compound; system; method; remark; segregation energy from the same defect in bulk CuAl2 (negative if bound) [eV]
diffusion of the Al self-interstitial along the (101)[010] symmetric tilt grain boundary in θ-CuAl2; -; r2SCAN meta-GGA; "not checked against measurements; the defect's lowest form includes an antisite, and might come apart; a lower structure of the clean boundary exists"; -0.77
diffusion of the Al self-interstitial along the metastable form of the coincidence interface of Al-terminated θ-CuAl2(001) with Ta-terminated WC-type TaN(0001); 3:15 coincidence cell, rotation angle 15°, TaN strained by 0.1% and -3.7%; DFT (PBEsol); "the same calculation in r2SCAN missed its lab check; an idealized interface; the defect's lowest form includes an antisite, and might come apart; the clean interface may be only metastable"; -1.77
diffusion of the Al self-interstitial along the coincidence interface of Al-terminated θ-CuAl2(001) with TiN(001); 1:4 coincidence cell, rotation angle 0°, TiN strained by 0.3% and 0.3%; DFT (PBEsol); "the same calculation in r2SCAN missed its lab check; an idealized interface; the defect's lowest form includes an antisite, and might come apart"; -1.03
diffusion of the Al self-interstitial along the coincidence interface of Al-terminated θ-CuAl2(001) with two sheets of graphene; matched at 3:20 surface cells, rotated by 15°, graphene strained by 3.5% and -0.4%; RPBE+D4; "the same calculation in r2SCAN missed its lab check; an idealized interface; its dispersion energy is unsure; the defect's lowest form includes an antisite, and might come apart"; -0.73